First-principles data

r2SCAN predicts that the (1 1 0) facet of cubic ZnRhSb (space group No. 216) (17.1 Å slab) has a work function Φ of 4.63 eV.

r²SCAN+rVV10 predicts that the (0001) facet of hexagonal Zr4Mg3 (space group No. 176) (9.9 Å slab) has a work function Φ of 4.12 eV.

PBEsol predicts that the (11-20) surface of NiAuSnSb (space group P3m1) (6.2 Å film) has a work function Φ of 4.66 eV.

PBEsol predicts that the (11-20) facet of hexagonal GaTi4C2S (space group No. 187) (7.8 Å slab) has a work function Φ of 3.39 eV.

r2SCAN predicts that the (1 0 0) facet of tetragonal Al5ZrSc2 (space group No. 139) (6.1 Å slab) has a work function Φ of 3.89 eV.

r2SCAN gives the (1 1 0) facet of tetragonal Zn3RuHf4 (space group No. 123) (4.6 Å slab) a work function Φ of 4.22 eV.

r2SCAN predicts that the (110) surface of RuPt (space group P4/mmm) (5.7 Å film) has a work function Φ of 5.16 eV.

N12 gives the (1 1 0) facet of monoclinic ZnPt2Si2 (space group No. 12) (12.4 Å slab) (remark: doubtful: the cells may differ in a second way, such as a distortion that only some of them made, so their differences needn't come from the stated change) a work function Φ of 4.55 eV.

r²SCAN+SOC gives the (11-20) facet of rhombohedral GaPt3Sc4 (space group No. 166) (11.6 Å slab) a work function Φ of 3.77 eV.

rVV10 predicts that a sheet of TaPt2SSe5 (space group Cm) (1 layer) (remark: doubtful) has a work function Φ of 4.59 eV.

PBEsol gives a (10-10) slab of PdCa3Ba (thickness ≈ 14 Å, indices referred to the ordered cell, La substituted for the outermost Ba) a work function Φ of 2.93 eV.

BLYP gives a (001) slab of PtScMg (thickness t ≈ 8 Å (ordered-cell indices)) a work function Φ of 3.11 eV.